First-principles data

Task: estimate the r2SCAN meta-GGA result for Zr substituting for W in amorphous WSi2 (site-averaged) (remark: not checked against measurements; a learned potential made the glass; other atoms move most in some hops; only 2 sites gave a value; sites were chosen for an easy hop of the host's atom).
Answer: barrier to hop into a neighbouring W vacancy 0.50 eV and activation energy of the vacancy hop relative to W's own (barrier difference less binding) -2.13 eV

Task: estimate the PBEsol on r2SCAN geometries result for Sb substituting for W in amorphous Ru46W28N26 (site-averaged) (remark: not checked against measurements; a learned potential made the glass; some hops end in hardly any well; only 2 sites gave a value; sites were chosen for an easy hop of the host's atom).
Answer: barrier to hop into a neighbouring W vacancy 1.19 eV